Calculated properties

According to DFT-PBEsol, random substitution of copper by fluorine in Cu (Fm3̄m, #225) (concentration of 5.8 per 100 host sites) (remark: many defects may have changed form on relaxing) has a shortest distance from F to the nearest F of 2.47 Å, a shortest distance from F to the nearest Cu of 2.04 Å and a shortest distance from Cu to the nearest Cu of 2.36 Å.
According to DFT-PBEsol, random substitution of nickel by fluorine in Ni₂Al₃ (P3̄m1, #164) (c = 6.0/100 per lattice site, or 15% relative to Ni sites only) (remark: many defects may have changed form on relaxing) has a shortest distance from F to the nearest F of 2.38 Å, a shortest distance from F to the nearest Ni of 2.97 Å, a shortest distance from F to the nearest Al of 1.77 Å, a shortest distance from Ni to the nearest Ni of 2.60 Å, a shortest distance from Ni to the nearest Al of 2.27 Å and a shortest distance from Al to the nearest Al of 2.53 Å.